Computed values

formula	space group	case	method	bond angle θ(Si-H-Si) [degrees]
4H-SiC	P6$_3$mc, no. 186	vacancy–hydrogen defect pair (V$_{C}$–H$_{i}$), 4H polytype, charge -1, C1 symmetry, atom: the defect's H, with 2 Si as neighbours	r²SCAN	167